DFT results

A surface Ge atom (bonded to 3 Ge, and to C of the adsorbate; 0.6 Å below the adsorbate-free surface's top heavy atom; one of 2 alike) beside intact adsorbed Ru(EtCp)2 on clean Ge(100)-p(2×2) surface with asymmetric dimers (0.78 nm⁻² coverage) was studied in HSE06 ΔSCF on r2SCAN+rVV10 geometries (remark: its lab check passed, but had no case like this; partly dissociated, with a bond stretched by over 18%; a 3p hole stands in for the 3d one), where its E_B(Ge 3d5/2) (adsorbate-free surface E_vac = 0, calibrated to one experimental line) equals 33.86 eV and its ΔBE(Ge 3d5/2) vs. the substrate peak equals 0.04 eV.